Simulation summary

a-InGaZnO (In:Ga:Zn = 3:2:1), In atom (bonded to 6 O; 3.32 Å from the defect) at interstitial H (charge +1; as a hydroxyl; nearest metals Zn at 2.3 Å, Ga at 2.4 Å, In at 2.6 Å, Ga at 3.0 Å and In at 3.0 Å)
functional: LAK on r2SCAN geometries
remark: such values missed their lab check, which had only other elements; a learned potential made the glass
C_Q (e²qQ/h) of ¹¹⁵In: 251 MHz

amorphous oxide of In and Zn in the atomic ratio 2:1, In atom (bonded to 5 O; 2.95 Å from the defect) at interstitial H (charge -1; as H on metal; nearest metals In at 2.0 Å, In at 2.1 Å, In at 2.8 Å, In at 3.0 Å and Zn at 3.0 Å)
functional: r²SCAN
remark: such values missed their lab check, which had only other elements; a learned potential made the glass; usually not the lowest form at this charge; includes a lasting rearrangement of the glass
C_Q (e²qQ/h) of ¹¹⁵In: -147 MHz
EFG tensor asymmetry: 0.70